First-principles data

## ring-opening step C6(ring, ad) → C6(chain, ad) at the Ir(111) surface, chain-C6: a chain of bare carbon atoms, ring-C6: a ring of bare carbon atoms
RPBE//rev-vdW-DF2 results
remark: not checked against measurements
energy of reaction with all species adsorbed separately: -0.14 eV

## H-terminated Si(100)-(2×1) (one H per dimer atom), etch step (*Si)2(*SiH)SiH + H2O2(g) → (*Si)2SiH(OH) + *SiH(OH) (H2O2 breaking the Si-Si dimer bond; biaxially strained by +2%), supercell cross-section 1.23 nm²
HSE06-D3(BJ)//r2SCAN+rVV10 results
remark: not checked against measurements
reaction energy from separated reactants to product: -5.19 eV

## dissociation of adsorbed Ta(CH₃)Cl₂ into Ta(CH₃)Cl* and Cl* on Si-terminated TaSi₂(101̄2)
RPBE//rev-vdW-DF2 results
remark: this method puts whole depositions too far uphill; the surface itself rearranges
energy of reaction with all species adsorbed separately: -0.07 eV

## a-SiO₂ with a surface OH coverage of 4.1 per nm², reaction O-H* + HfCl4 → O-HfCl3* + HCl at a full inhibitor layer of bis(dimethylamino)dimethylsilane (bound by SiMe2(NMe2)2 + H* → SiC4H12N* + C2H7N; 2.1 per nm²), less one molecule per cell,, simulation cell cross-section 1.45 nm²
ωB97M-V//r2SCAN+rVV10 results
remark: not checked against measurements; one patch of a glass that a learned potential made; the reference layer relaxed to a lower form; the slab has a lower form
energy of the separated products relative to the separated reactants: -0.74 eV

## dissociation of adsorbed CHCHC into CHCC* and H* on Al-terminated Al₃Ti(110)
rev-vdW-DF2 results
remark: not checked against measurements
energy of reaction with all species adsorbed separately: 0.25 eV

## reaction Mo((CH3)3CN)2* → Mo(CH3C(CH2)(CH3)N)((CH3)3CN)* + H* on Mo(321)
RPBE//rev-vdW-DF2 results
remark: this method puts whole depositions too far uphill
energy of reaction with all species adsorbed separately: -0.99 eV

## surface reaction TiBr₄* + AlH₃* → AlH₃Br* + TiBr₃* on the Al-terminated γ-TiAl(110) surface
optB88-vdW//rev-vdW-DF2 results
remark: this method puts whole depositions too far uphill; a bond is so stretched that an adsorbate may be little more than its pieces
energy of reaction with all species adsorbed separately: -0.29 eV

## dissociation of adsorbed CH₃CH₂C into adsorbed CH₃CHC and H on Rh(211)
optB88-vdW//rev-vdW-DF2 results
remark: not checked against measurements
energy of reaction with all species adsorbed separately: 0.00 eV

## the reaction CH3C(N)CHO* → CH3C(N)CO* + H* on Cu(111)
optB88-vdW//rev-vdW-DF2 results
remark: not checked against measurements
energy of reaction with all species adsorbed separately: 0.74 eV

## reaction Mo((CH3)3CN)2(N(CH3)2)* → Mo((CH3)3CN)(N(CH3)2)* + (CH3)3CN* on Si-terminated tetragonal MoSi2(112)
optB88-vdW//rev-vdW-DF2 results
remark: this method puts whole depositions too far uphill
energy of reaction with all species adsorbed separately: -0.88 eV

## a-HfO₂ with a surface OH coverage of 6.7 per nm², reaction O-H* + Hf(NMe2)4 → O-Hf(NMe2)3* + HNMe2 (Hf(NMe2)4 = tetrakis(dimethylamido)hafnium) at a full inhibitor layer of benzenethiol (bound by PhSH + OH* → C6H5S* + H2O; 4.2 per nm²), simulation cell cross-section 1.19 nm²
r2SCAN+rVV10 results
remark: not checked against measurements; a surface atom is drawn up, over an unknown barrier; one patch of a glass that a learned potential made; other bonds change too
energy of the separated products relative to the separated reactants: 0.83 eV

## the reaction SiCl3OH* → SiCl3* + OH* on Si-terminated Mo5Si3(110)
optB88-vdW//rev-vdW-DF2 results
remark: not checked against measurements
energy of reaction with all species adsorbed separately: -0.73 eV

## a-Al₂O₃ with a surface OH coverage of 7.2 per nm², reaction Mo(PhEt)2 → Mo(PhEt)* + PhEt (Mo(PhEt)2 = bis(ethylbenzene)molybdenum), simulation cell cross-section 2.22 nm²
HSE06-D3(BJ)//r2SCAN+rVV10 results
remark: not checked against measurements; one patch of a glass that a learned potential made; other bonds change too; the slab has a lower form
ΔE, separated reactants → adsorbed products: 0.49 eV
energy of the separated products relative to the separated reactants: 1.22 eV
desorption energy E_des of the gas-phase product: 0.73 eV

## reaction between adsorbed Ir(CH₂CHCH₂)₃ and one hydrogen adatom yielding surface-bound Ir(CH₂CHCH₂)₂ and CH₃CHCH₂ on the Si-terminated (011) face of IrSi (axes chosen so that b < a < c)
RPBE//rev-vdW-DF2 results
remark: this method puts whole depositions too far uphill
energy of reaction with all species adsorbed separately: -1.25 eV

## the reaction NH2N* → NHN* + H* on Ru(10-11)
rev-vdW-DF2 results
remark: not checked against measurements
energy of reaction with all species adsorbed separately: -0.73 eV

## cyclo[CCHCHCHCH]* → cyclo[CCCHCHCH]* + H* on Al-terminated θ-CuAl₂(001)
rev-vdW-DF2 results
remark: not checked against measurements; the surface itself rearranges
energy of reaction with all species adsorbed separately: 0.32 eV

## AlH₂(CH₂CHCH₂)(ads) → AlH(CH₂CHCH₂)(ads) + H(ads) on IrAl(110) with mixed Al/Ir termination
rev-vdW-DF2 results
remark: this method puts whole depositions too far uphill; a bond is so stretched that an adsorbate may be little more than its pieces
energy of reaction with all species adsorbed separately: -0.22 eV

## bare Co(0001), reaction AlMe2(OiPr) → C5H12AlO* + H* (by C-H scission; AlMe2(OiPr) = isopropoxodimethylaluminium), 0.84 nm² cell
r2SCAN+rVV10 results
remark: not checked against measurements
reaction energy with the products still adsorbed and the surface annealed, referenced to the separated reactants: -2.65 eV

## the reaction Al(CH3)Cl* → Al(CH3)* + Cl* on Al/Co-terminated CoAl(110)
RPBE//rev-vdW-DF2 results
remark: this method puts whole depositions too far uphill
energy of reaction with all species adsorbed separately: -0.20 eV

## formation of CH₃CHCH* and H* from CH₃CHCH₂* on the Mo/N-terminated β-Mo₂N(001) slab
rev-vdW-DF2 results
remark: not checked against measurements
energy of reaction with all species adsorbed separately: -0.11 eV

## OH-terminated a-WO₃ (4.1 OH/nm²) as a model for tungsten native oxide, reaction O-H* + Ru(PhEt)(Et-chd) → O-Ru(PhEt)(Et-chd·H)* (Ru(PhEt)(Et-chd) = (1-ethyl-1,4-cyclohexadiene)(ethylbenzene)ruthenium), simulation cell cross-section 1.46 nm²
optB88-vdW//r2SCAN+rVV10 results
remark: not checked against measurements; one patch of a glass that a learned potential made
ΔE, separated reactants → adsorbed products: -1.78 eV

## bare rutile TiO2(110), etch step *Ti + *OH + HCl(g) → *Ti-Cl + H2O(g) (HCl turning OH into H2O; once the site has reacted with 1 HCl), 1.15 nm² cell
rev-vdW-DF2//r2SCAN+rVV10 results
remark: not checked against measurements; sensitive to the slab's thickness
net reaction energy including product desorption, relative to the separated reactants: 0.63 eV
E_rxn at the best site found, isolated reactants to isolated products: 0.21 eV
reaction energy before product desorption, relative to the separated reactants: -1.02 eV

## amorphous Si2N2O with 1.7 NH2, 3.4 OH and 3.4 NH per nm², reaction O-H* + SiH4 → O-SiH3* + H2, 1.18 nm² cell
ωB97M-V//r2SCAN+rVV10 with a CCSD(T) cluster correction results
remark: not checked against measurements; its edge-sharing tetrahedra may be unusually reactive; one patch of a glass that a learned potential made; the slab has a lower form
energy of the separated products relative to the separated reactants: -1.04 eV

## W(CO)₄(ads) → W(CO)₃(ads) + CO(ads) on W(110)
rev-vdW-DF2 results
remark: this method puts whole depositions too far uphill
energy of reaction with all species adsorbed separately: 0.02 eV

## dissociation of adsorbed SiBr₃N(CH₃)₂ into SiBr₂N(CH₃)₂* and Br* on Si-terminated NbSi₂(101̄2)
rev-vdW-DF2 results
remark: not checked against measurements
energy of reaction with all species adsorbed separately: -1.71 eV

## the reaction CH3OH* → CH2OH* + H* on N-terminated ε-TaN(10-11)
r2SCAN+rVV10//rev-vdW-DF2 results
remark: not checked against measurements
energy of reaction with all species adsorbed separately: -0.71 eV

## the reaction AlCl3F* → AlCl2F* + Cl* on Al-terminated RuAl(100)
RPBE//rev-vdW-DF2 results
remark: this method puts whole depositions too far uphill
energy of reaction with all species adsorbed separately: -0.15 eV

## the reaction Ni(CH3CH(CH3)NCHCNCH(CH3)CH3)(iPr-dad)* → Ni(iPr-dad)* + CH3CH(CH3)NCHCNCH(CH3)CH3* on Si-terminated NiSi2(111), iPr-dad: 1,4-diisopropyl-1,4-diazabutadiene
rev-vdW-DF2 results
remark: this method puts whole depositions too far uphill
energy of reaction with all species adsorbed separately: -0.61 eV

## Al(N(CH₃)₂)(C₂H₅)* decomposition to Al(N(CH₃)₂)* and C₂H₅* on aluminum-terminated Al₃Ta(110)
optB88-vdW//rev-vdW-DF2 results
remark: this method puts whole depositions too far uphill
energy of reaction with all species adsorbed separately: 0.79 eV

## amorphous MgSiO3, reaction Si-O + NH3 → Si-NH2 + H-O of one molecule with one Si-O bond, lowest found in a search over such bonds
PBE0-D3(BJ) on r2SCAN+rVV10 geometries results
remark: the same calculation in r2SCAN+rVV10 missed its lab check on reaction energies; a learned potential made the glass; the search is unsure in glasses with a metal; the attacked bond doesn't fully break
E(product) − E(empty glass) − E(free molecule): -0.23 eV

## Cu₂O(100) with 5.6 bridging OH per 100 Å² (model for the native oxide on copper), reaction OH* + AcOH → OAc* + H2O (AcOH = acetic acid), simulation cell cross-section 1.43 nm²
r2SCAN+rVV10 results
remark: not checked against measurements
ΔE, separated reactants → adsorbed products: -0.54 eV
energy of the separated products relative to the separated reactants: -0.21 eV
desorption energy E_des of the gas-phase product: 0.33 eV

## cyclo[CH₂CH₂CH₂CH₂CH₂]* → cyclo[CH₂CH₂CH₂CH₂CH]* + H* on Co/Si-terminated CoSi(100)
optB88-vdW//rev-vdW-DF2 results
remark: not checked against measurements
energy of reaction with all species adsorbed separately: 0.18 eV